{"formula": "Al3B2As5", "sg": "Imm2", "case": "(100) surface plane, 3.7 Å film", "xc": "HISS", "calculated band gap [eV]": 2.51}
{"formula": "Ag5SnSe6", "sg": "C2/m", "case": "(010) surface plane, 17.3 Å film", "xc": "HSE", "calculated band gap [eV]": 0.00}